DFT results

Ni3Fe2Mn (space group No. 38) / DFT-HSE06 / average DOS within approximately ±0.2 eV of the Fermi level: 0.302 states/eV per atom / spin polarization ratio near the Fermi energy: -23.70 % / maximum site-projected spin moment: 3.699 Bohr magnetons
Zn2Ni6N (space group No. 225) / DFT-r2SCAN / average DOS within approximately ±0.2 eV of the Fermi level: 0.642 states/eV per atom
(001) AgY2Se surface (space group No. 63), 8.3-Å-thick slab / DFT-PBEsol / average DOS within approximately ±0.2 eV of the Fermi level: 0.734 states/eV per atom
Ni6SnSe2 (space group I4mm), (100) surface, 3.6 Å film / r2SCAN+rVV10 / average DOS within approximately ±0.2 eV of the Fermi level: 1.119 states/eV per atom
TaHfSe2Te2 (space group No. 8), 2D slab, 3 monolayers / HSE06+D3(BJ) / average DOS within approximately ±0.2 eV of the Fermi level: 0.376 states/eV per atom
(100) Bi2SnBa2 surface (space group No. 127), 8.4-Å-thick slab / MGGAC (remark: doubtful) / average DOS within approximately ±0.2 eV of the Fermi level: 0.458 states/eV per atom
Pt4Rh (space group No. 166) / r2SCAN+SOC / average DOS within approximately ±0.2 eV of the Fermi level: 1.636 states/eV per atom
(010) RuMo2V3 surface (space group No. 65), 19.2-Å-thick slab / DFT-r2SCAN / average DOS within approximately ±0.2 eV of the Fermi level: 0.663 states/eV per atom
(001) Sn2Au3Sr surface (space group No. 12), 13.2-Å-thick slab / DFT-r2SCAN / average DOS within approximately ±0.2 eV of the Fermi level: 0.308 states/eV per atom
Cu5Ni2Pt (space group No. 139) / DFT (LDA) / average DOS within approximately ±0.2 eV of the Fermi level: 0.758 states/eV per atom
(11-20) Ru7Mo surface (space group No. 187), 5.4-Å-thick slab / HISS / average DOS within approximately ±0.2 eV of the Fermi level: 0.793 states/eV per atom
(11-20) PdVS2 surface (space group No. 187), 7.7-Å-thick slab / DFT-HSE06 / average DOS within approximately ±0.2 eV of the Fermi level: 0.443 states/eV per atom
Sc4ZrNi5 (space group P4/mmm), (110) surface, 6.6 Å film / DFT-r2SCAN / average DOS within approximately ±0.2 eV of the Fermi level: 0.676 states/eV per atom
(100) AgAuHf surface (space group No. 129), 5.1-Å-thick slab / TM / average DOS within approximately ±0.2 eV of the Fermi level: 0.732 states/eV per atom
(10-10) Ti3Zr3GeSi2 surface (space group No. 189), 12.2-Å-thick slab / DFT-HSE06 / average DOS within approximately ±0.2 eV of the Fermi level: 0.615 states/eV per atom
W6V5Ta, slab model of the (001) surface, thickness ≈ 13 Å, indexed as {110} in the underlying cubic cell, Nb substituted for the outermost V / HISS / average DOS within approximately ±0.2 eV of the Fermi level: 0.591 states/eV per atom